First-principles data

r2SCAN+D3(BJ) gives Ga2Te3 in Fmm2 an average DOS within approximately ±0.2 eV of the Fermi level of 0.430 states/eV per atom.
HSE gives SnPt5Sb in P4/mmm, No. 123 (under 6 GPa) an average DOS within approximately ±0.2 eV of the Fermi level of 0.288 states/eV per atom.
rev-vdW-DF2 gives InB3N4 in Imm2, No. 44 (lattice fixed to that of GaB3N4) an average DOS within approximately ±0.2 eV of the Fermi level of 0.045 states/eV per atom.
r²SCAN predicts that ordered LuAs0.5Sb0.5 in R-3m, No. 166 has an average DOS within approximately ±0.2 eV of the Fermi level of 0.116 states/eV per atom.
GGA-PBEsol gives BaSrNi2Sn2 in Cm (+0.75% biaxial strain in the (001) plane) an average DOS within approximately ±0.2 eV of the Fermi level of 0.558 states/eV per atom, an elastic strain energy of 0.610 meV per atom and an average in-plane stress (σxx + σyy)/2 (tensile > 0) of 0.540 GPa.
GGA-PBEsol predicts that Mg3IrTa4 in Pmmm, No. 47 (lattice fixed to that of Ta4IrZn3) has an average DOS within approximately ±0.2 eV of the Fermi level of 0.534 states/eV per atom.
WC gives Pt8Li in I4/mmm an average DOS within approximately ±0.2 eV of the Fermi level of 1.020 states/eV per atom.
DFT-LDA predicts that Re4TaTi in F-43m, No. 216 (lattice fixed to that of TiTaCr4) has an average DOS within approximately ±0.2 eV of the Fermi level of 0.888 states/eV per atom.